pristine AlN(10-10), surface N atom (bonded to 3 Al, and to Zn of the adsorbate; level with the adsorbate-free surface's top heavy atom) beside the adsorbed product of the step ZnEt2 → ZnEt* + Et*, θ = 1.08 nm⁻²; r2SCAN+rVV10 (remark: the product may have lower forms); shortest N–Al bond 1.86 Å; d_max(N–Al) 1.91 Å; surface–adsorbate N–Zn bond length 1.87 Å